GaKSi [P6$_{3}$/mmc, hexagonal] by r2SCAN+rVV10 => lowest optical vibration 54 cm⁻¹, highest vibration at Γ, with the longitudinal shift 401 cm⁻¹, frequency of K in step with its own copies 108.9 cm⁻¹